Simulation summary

Task: estimate the LDA result for Fe3Co4Ga2 (space group P-3m1) (remark: doubtful: it includes the strain energy of another functional's geometry).
Answer: E_form -0.2 eV/atom

Task: estimate the MACE-MPA-0 (machine-learned potential) result for Al2Ga2N2PAs (space group Cm) (remark: doubtful: it relaxed to a cell whose proportions differ from the given one's by over 8%).
Answer: E_form -0.5 eV/atom

Q: What does r2SCAN give for Ti₂Au₂Al₃Ga (space group Fmmm, no. 69)?
A: The E_form is -0.5 eV/atom.

Q: What does r2SCAN give for In₂SbAl₂P₅ (space group I4̄m2, no. 119)?
A: The E_form is -0.3 eV/atom.

Q: What does r2SCAN give for Sc5Ga3N8 (space group C222)?
A: The E_form is -1.4 eV/atom.

Task: estimate the r2SCAN result for MgHf2O5 (space group Cmcm).
Answer: E_form -3.7 eV/atom

Task: estimate the HSE06 result for NbZr₂C₂ (space group Immm, no. 71).
Answer: E_form -0.8 eV/atom

Task: estimate the HSE06 result for Y₃Ga₂SnGe (space group Cm, no. 8).
Answer: E_form -0.8 eV/atom

Task: estimate the SevenNet-0 (machine-learned potential) result for Cs₄AuH₃ (space group Fmmm, no. 69).
Answer: E_form -0.2 eV/atom

Q: What does PBEsol give for SnGaBO₄ (space group Pnma, no. 62)?
A: The E_form is -2.0 eV/atom.

Task: estimate the OFR2 result for Ti3W2Rh (space group I4/mmm) (I4/mmm order with 56% unlike pairs) (remark: doubtful: it includes the strain energy of another functional's geometry).
Answer: E_form -0.3 eV/atom

Q: What does MACE-MPA-0 (machine-learned potential) give for HfTi₃C₂N₂ (space group Pmmm, no. 47)?
A: The E_form is -1.4 eV/atom.

Task: estimate the PET-MAD-S 1.6 (machine-learned potential) result for RbKZnTe (space group F4̄3m, no. 216).
Answer: E_form -0.6 eV/atom

Task: estimate the PBEsol result for ZrCo₆P₄ (space group P6̄m2, no. 187).
Answer: E_form -0.9 eV/atom

Task: estimate the r2SCAN result for HfTiFe₄ (space group P3̄m1, no. 164) (remark: doubtful).
Answer: E_form -0.2 eV/atom

Q: What does PBEsol give for trimanganese silicide (Mn₃Si) (space group Pm3̄m, no. 221)?
A: The E_form is -0.3 eV/atom.
Experimentally, Mn3Si (Fm-3m) has a formation enthalpy of -136.8 kJ/mol.

Task: estimate the RPA@r²SCAN result for ZrPdCuTl (space group F4̄3m, no. 216).
Answer: E_form -0.4 eV/atom

Q: What does MACE-MPA-0 (machine-learned potential) give for MnNi₂Mg₃ (space group P4/mmm, no. 123) (remark: not the ground state)?
A: The E_form is 0.0 eV/atom.

Q: What does PBEsol give for Sn₄CdTe₅ (space group I4, no. 79)?
A: The E_form is -0.3 eV/atom.

Task: estimate the SevenNet-0 (machine-learned potential) result for NbSnPt₂S₈ (space group C2/m, no. 12) (remark: doubtful: it includes the strain energy of another functional's geometry).
Answer: E_form -0.5 eV/atom

Q: What does SCAN+rVV10 give for Hf₂BiAs (space group R3̄m, no. 166)?
A: The E_form is -0.6 eV/atom.

Task: estimate the mBEEF result for Cs₂BiF₆ (space group Fm3̄m, no. 225).
Answer: E_form -2.6 eV/atom

Q: What does mBEEF give for Zr₃Ga₃Al₂ (space group Pmmm, no. 47)?
A: The E_form is -0.6 eV/atom.

Q: What does PBEsol give for Ta₂PtSi₂ (space group Immm, no. 71)?
A: The E_form is -0.7 eV/atom.

Task: estimate the MS-B86bl result for W₃Ir₂Ni (space group P4/mmm, no. 123).
Answer: E_form -0.2 eV/atom

Task: estimate the MACE-MPA-0 (machine-learned potential) result for Hf₆CoSe₂ (space group P6̄2m, no. 189).
Answer: E_form -0.6 eV/atom

Task: estimate the PBEsol result for SrPdCu₄ (space group P6̄m2, no. 187).
Answer: E_form -0.2 eV/atom

Task: estimate the PET-OMat-S (machine-learned potential) result for GeC₂N₄ (space group Pn3̄m, no. 224).
Answer: E_form 0.2 eV/atom

Task: estimate the rSCAN result for Li₃NbS₂Se₂ (space group Cc, no. 9) (Cc order with 67% unlike pairs) (remark: doubtful: it includes the strain energy of another functional's geometry).
Answer: E_form -1.2 eV/atom

Q: What does vdW-DF3-opt2 give for Ba₂SrBr₆ (space group P6̄2m, no. 189)?
A: The E_form is -2.5 eV/atom.

Q: What does LDA give for Sr₂MgS₃ (space group P3̄m1, no. 164)?
A: The E_form is -2.0 eV/atom.

Q: What does MACE-MPA-0 (machine-learned potential) give for BaCa₂ZnSnSiO₈ (space group P3, no. 143)?
A: The E_form is -2.5 eV/atom.